hydroxylated monoclinic ZrO2(-111), with 4.5 bridging OH per nm², surface O atom (bonded to H and Zr, and to Hf of the adsorbate; 0.9 Å above the adsorbate-free surface's top heavy atom) beside intact adsorbed HfBr4, coverage 0.75 per nm² | r²SCAN on r²SCAN+rVV10 geometries (remark: a bond of the surface opens) | ground-state QTAIM charge of O -1.31 e | Bader charge on O in the core-hole state, including the charge of the hole -0.85 e